DFT results

Q: What does r²SCAN give for HfTa11C6 (space group P-3m1)?
A: The atomic volume is 13.9 A^3/atom.

Task: estimate the r2SCAN+D4 result for germanium ditelluride (space group P-3m1).
Answer: shear modulus G 10 GPa and Young's modulus (Y) 27 GPa

Q: What does HSE give for CeHf7O16 (space group P1)?
A: The calculated energy gap including spin-orbit interaction is 3.74 eV, the calculated density is 9.94 g/cm3 and the formation energy ΔE_cp relative to the most competing phases is 44 meV/atom.

Task: estimate the r²SCAN result for the (11-23) surface of TlPbZrNbO6 (space group R3m).
Answer: E_surf 0.82 J/m^2

Task: estimate the r²SCAN result for thallium indium diselenide (space group Fd-3m).
Answer: calculated density 7.37 g/cm3, formation energy ΔE_cp relative to the most competing phases 74 meV/atom and E_coh per atom 2.99 eV per atom
Experimentally, TlInSe2 (tetragonal, I4/mcm) has a density of 7.18 g/cm³ (single crystal, 293 K).

Q: What does r²SCAN give for CsCuTeSe3 (space group P2_13)?
A: The net magnetic moment μ is 0.00 μB per atom.

Q: What does strained cells' stresses (r2SCAN) give for Li3Ti4Ir4CuSi4 (space group P-43m) (temperature: 900, bands: hse06, carriers: holes, doping: 19)?
A: The P-wave modulus M as provided to AMSET is 299 GPa.

Task: estimate the HSE06+D3 result for Cs2PbO3 (space group Cmcm).
Answer: atomic volume 21.6 A^3/atom

Task: estimate the Boltzmann equation in r2SCAN+U, with Hg's mass set to 23 result for HgNiO2 (space group R-3m) (temperature: 300, mass of: Hg, mass: 23.0) (remark: without scattering by spins).
Answer: r2SCAN+U phonon thermal conductivity in the b direction at 300 K from the Boltzmann transport equation with one element's atomic mass changed 21.86 W/(m K) and c-axis lattice thermal conductivity at 300 K from the Boltzmann transport equation in r2SCAN+U with the atomic mass of one element modified 28.33 W/(m K)

Q: What does r2SCAN+U give for double perovskite Ba2ZnMoO6?
A: The calculated density is 6.62 g/cm3 and the formation energy ΔE_cp relative to the most competing phases is -7 meV/atom.

Q: What does r2SCAN+U give for Ca4FeAl5Si6O24(OH)2 (space group Pm)?
A: The atomic volume is 10.4 A^3/atom.

Task: estimate the r²SCAN result for AcZn2 (space group Imma).
Answer: atomic volume 24.3 A^3/atom